First-principles data

Compound; Space group; Case; Functional; Remark; Energy of formation [eV per atom]; observed
C4H12Br4FeAs; F-43m; -; r2SCAN+D3(BJ); -; -0.41; -
Cd3Be2Se5; Imm2; -; r2SCAN; -; -0.77; -
ordered Fr4Hf0.5Zr0.5Te4; Amm2; -; HSE06; -; -1.15; -
SrCu3Si4O12; Im-3; -; MACE-MPA-0 (machine-learned potential); -; -2.04; -
BrI; Cmcm; Cmc21 symmetry before relaxation; LDA; doubtful: it includes the strain energy of another functional's geometry; -0.48; BrI (Cmc21): formation enthalpy = -10.5 kJ/mol (298 K)
Ru7Pt; P-6m2; -; MACE-MPA-0 (machine-learned potential); -; 0.02; -
Ta4Mo2C3; P3m1; -; r2SCAN; -; -0.54; -
B2 TiPt; Pm-3m; -; WC; -; -0.77; -
Cu5PdNi2; I4/mmm; -; HSE06; -; 0.01; -
LuRu2GeC; Cmcm; -; PET-OMat-S (machine-learned potential); -; -0.46; -
Mn3Pb; Pm-3m; -; r2SCAN; not the ground state; 0.17; -
CoMn3; P4/nmm; -; PBEsol; doubtful; 0.01; -
K3LuH2F4; C2/m; -; PBEsol; -; -2.31; -
HfO2 (hafnium(IV) oxide); Pbca; -; MACE-MPA-0 (machine-learned potential); -; -3.71; HfO2 (monoclinic, P21/c): formation enthalpy = -1145 kJ/mol
MgZn2Se3; P-3m1; -; MACE-MPA-0 (machine-learned potential); -; -0.70; -
CaSiN2 (calcium silicon nitride); I-42d; -; LAK; -; -1.39; -
RbCrSnSe4; P1; ordered P1 structure with 67% unlike-atom pairs; optB88-vdW; doubtful: it includes the strain energy of another functional's geometry; -0.73; -
TiSi2C3; P3m1; -; rev-vdW-DF2; -; 0.37; -
KHfS2; R-3m; -; PBEsol; -; -1.54; -
La2Pt4InSi3; P-4m2; -; PET-MAD-S 1.6 (machine-learned potential); -; -1.10; -
WCu6Ti5; Cmmm; -; PET-OMat-S (machine-learned potential); -; 0.03; -
Ag2HgGeSe4; Pmn21; -; SevenNet-0 (machine-learned potential); -; -0.23; -
Zr2WRu3Si3; Amm2; -; MACE-MPA-0 (machine-learned potential); -; -0.73; -
ordered Ga0.5Al0.5P; Cm; -; r2SCAN; -; -0.62; -
TaNbS5; Pm; -; LAK; doubtful: it includes the strain energy of another functional's geometry; -0.77; -
W2CoAl3; R-3m; -; PBEsol; -; -0.25; -
Hf3TaS2Se4Te2; P3m1; -; r2SCAN+D3(BJ); -; -1.17; -
TiCo2IrSi5; P3m1; -; PBEsol; -; -0.60; -
Cd3Pb2Se5; Imm2; -; vdW-DF-cx; doubtful: it relaxed to a cell whose proportions differ from the given one's by over 8%; -0.41; -
LaF3; P63/mmc; -; HSE06; -; -4.37; LaF3 (P-3c1): formation enthalpy = -421 kcal/mol, or -4.56 eV/atom (298 K)
LaLi5; F-43m; -; PET-OMAD-S (machine-learned potential); -; 0.16; -
TaSTe; F-43m; -; LAK; -; -0.71; -